Simulation summary

According to rev-vdW-DF2, Ti(N(CH3)2)2Cl2 adsorbed on Al-terminated Al3Ti(110) precovered with 2.9 N(CH3)2 per nm² (1.4 nm² of surface per periodic cell) (remark: the layer rearranges into a higher form than its reference, and a lower one may exist) has a nearest surface Al distance from adsorbate Ti of 2.96 Å, a shortest Ti_ads–Ti_surf distance of 3.03 Å, a nearest surface Al distance from adsorbate N of 2.06 Å, a nearest surface Al distance from adsorbate Cl of 2.34 Å, a d_max(Ti-N) within the adsorbate of 2.17 Å and a d_max(C-N) within the adsorbate of 1.47 Å.